Computed values

Crystal	Space group	Case	Theory	Remark	Result
K2SnWO6	P4/mmm	-	PBE	doubtful: it includes the strain energy of another functional's geometry	formation energy -1.84 eV per atom
ordered Hf0.5Ti0.5Ge	Amm2	[001]–[100] shear strain: +4.5%	WC	-	calculated band gap 0.00 eV